Within r2SCAN ΔSCF on r2SCAN+rVV10 geometries, an O atom (in HO2; bonded to O, and to Zn of the surface; accepting an H bond from O) of reacted H2O2 (split into HO2 (on Zn) and H (on O)) on hydroxylated wurtzite ZnO(0001) (5.6 bridging OH/nm²) (0.92 nm⁻² coverage) (remark: the slab has an unscreened polarization field; other products may be lower; less sure, as electrons probably drifted into a level that the hole pulls down) is found to have a screening component of the substrate-referenced oxygen 1s binding-energy shift of 0.75 eV. Within PBEsol ΔSCF on HSE06 geometries, an O atom (bonded to 3 Al at 1.80 to 1.85 Å; 4.0 Å from the defect's centre; 2.8 Å into the amorphous Al2O3 from the interface) at an O vacancy (charge +2; 0.5 Å into the amorphous Al2O3 from the interface) in a stack of bilayer of a-ZrO$_{2}$ on top of a-Al$_{2}$O$_{3}$ (remark: atoms' shifts narrowly missed their lab check; one small model of the interface; includes a wider rearrangement of the stack; includes this model's interface dipole) is found to have an O 1s binding energy shift arising from final-state effects, relative to the average line inside the amorphous ZrO$_{2}$ in the absence of the defect of 1.15 eV.